Calculated properties

formula	case	method	remark	minimum bond distance r_min(Co–Co) [Å]	largest bonded Co–Co distance [Å]	interatomic distance of the Co-Si bond (substrate to adsorbate) [Å]	interatomic distance of the Co-Br bond (substrate to adsorbate) [Å]
clean Co(0001) surface	surface Co atom (bonded to 9 Co, and to Si and Br of the adsorbate; 0.2 Å above the adsorbate-free surface's top heavy atom) beside reacted SiBr4 (split into BrSi (on Co) and 3 × Br (on Co)), 1.19 nm⁻² coverage	r2SCAN+rVV10	other products may be lower	2.44	2.58	2.49	2.52